Calculated properties

Within GGA-PBE, TaSi2 (P6422) (on the lattice of CrSi2) is found to have a mean density of states in a window of roughly ±0.2 eV centred on E_F of 0.370 states/eV per atom.

AgF (Pm-3m, No. 221) was studied in r2SCAN meta-GGA (remark: doubtful), where its mean density of states in a window of roughly ±0.2 eV centred on E_F equals 0.041 states/eV per atom.

Ti3Cu2Al2 (I4mm, No. 107) was studied in GGA-PBEsol, where its mean density of states in a window of roughly ±0.2 eV centred on E_F equals 0.705 states/eV per atom.

Within WC, a sheet of TiVO4 (-1.5% uniaxial strain in its plane, at right angles to a shortest lattice vector) is found to have a mean density of states in a window of roughly ±0.2 eV centred on E_F of 0.598 states/eV per atom, a spin polarization near the Fermi level of 99.99 % and a max. atomic spin moment m_s of 0.755 μ_B.

Within optB86b-vdW, GaPb (R-3m) (on the lattice of AlPb) is found to have a mean density of states in a window of roughly ±0.2 eV centred on E_F of 0.444 states/eV per atom and an average band velocity magnitude at E_F of 12.21 10⁵ m/s.

Ca2CuO3 (Immm) was studied in PBEsol+D3, where its mean density of states in a window of roughly ±0.2 eV centred on E_F equals 0.119 states/eV per atom.

SnSi2Ge3 (P3m1) (+2.4% uniaxial strain along [1-100], other dimensions held) was studied in GGA-PBEsol, where its mean density of states in a window of roughly ±0.2 eV centred on E_F equals 0.046 states/eV per atom, its energy difference ΔE with respect to the unstrained lattice equals 5.154 meV atom⁻¹ and its uniaxial tensile stress (negative in compression) equals 2.948 GPa.

Cr3Si-type Nb3Sb (uniaxial strain ∥ [110]: +1%) was studied in RPBE (remark: doubtful), where its mean density of states in a window of roughly ±0.2 eV centred on E_F equals 0.476 states/eV per atom.